DFT results

We ran r2SCAN+U on CaFeGaO4 [Cmcm] (at 600 K) and found that its median speed (heat carriers along the worst direction) is 2.3 km/s and its median lifetime (heat carriers along the worst direction) is 4.9 ps. We ran r²SCAN on SrMgH4 [Cmc21] (at 300 K) and found that its median speed (heat carriers along the worst direction) is 2.8 km/s and its median lifetime (heat carriers along the worst direction) is 17 ps. When RbFeS2 [C2/c] (at 600 K) is calculated with r2SCAN+rVV10, the median speed (heat carriers along the worst direction) is 1.4 km/s and the median lifetime (heat carriers along the worst direction) is 3.2 ps. When Mg2OSe [Pmmn] (at 600 K) is calculated with r²SCAN, the median speed (heat carriers along the best direction) is 3.1 km/s and the median lifetime (heat carriers along the best direction) is 1.4 ps. When PrYbS3 [Cmcm] (at 300 K) is calculated with r²SCAN, the median speed (heat carriers along the best direction) is 1.8 km/s and the median lifetime (heat carriers along the best direction) is 9.2 ps. When InSe [Pnnm] (at 300 K) is calculated with r2SCAN+rVV10, the median speed (heat carriers along the worst direction) is 1.2 km/s and the median lifetime (heat carriers along the worst direction) is 29 ps. When W3MoSe8 [P-6m2] (at 300 K) is calculated with r2SCAN+rVV10, the median speed (heat carriers along the best direction) is 2.3 km/s and the median lifetime (heat carriers along the best direction) is 48 ps. When LaOI [P4/nmm] (at 300 K) is calculated with r2SCAN+rVV10, the median speed (heat carriers along the best direction) is 1.8 km/s and the median lifetime (heat carriers along the best direction) is 16 ps. We ran r²SCAN on Nb21S8 [I4/m] (at 300 K) and found that its median speed (heat carriers along the best direction) is 2.2 km/s and its median lifetime (heat carriers along the best direction) is 11 ps. When RbCrCl3 [P-1] (at 300 K) is calculated with r2SCAN+U+rVV10, the median speed (heat carriers along the worst direction) is 1.4 km/s and the median lifetime (heat carriers along the worst direction) is 2.8 ps. We ran r²SCAN on Ti5Al2C3 MAX phase (at 600 K) and found that its median speed (heat carriers along the best direction) is 2.7 km/s and its median lifetime (heat carriers along the best direction) is 5.1 ps. When SrEr2S4 [Pnma] (at 600 K) is calculated with r²SCAN, the median speed (heat carriers along the best direction) is 1.6 km/s and the median lifetime (heat carriers along the best direction) is 4.4 ps.